{"compound": "In₄Ru₂YCa", "space_group": "Amm2", "method": "r2SCAN meta-GGA", "ρ × λ (worst axis) [×10⁻¹⁶ Ω m²]": 34.0, "charge-current spin polarization Pj [%]": 18}
{"compound": "Ag₆Cs₄S₅", "space_group": "P31m", "method": "r²SCAN+rVV10", "me* (DOS) [m_0]": 1.6, "Nc at 300 K [cm^-3]": 4.9e+19, "gap to the next-higher conduction band [eV]": 0.20, "mh [m_0]": 2.3, "density of states effective mass of holes [m_0]": 3.5, "valence-band effective DOS at 300 K [cm^-3]": 1.6e+20}